Calculated properties

- Ag$_3$Cl$_6$CuNa$_2$ [C2]: DFT-r2SCAN (remark: doubtful) m$_h$* (harmonic average over directions) 3.376 m_0
- K3RbBeSb2 [R3m]: LDA+SOC m$_h$* (harmonic average over directions) 1.755 m_0
- BiSb3Se4Te2 [Pm]: r2SCAN+D3(BJ) m$_h$* (harmonic average over directions) 0.320 m_0
- AgLiTe [Cmme]: DFT-r2SCAN m$_h$* (harmonic average over directions) 0.540 m_0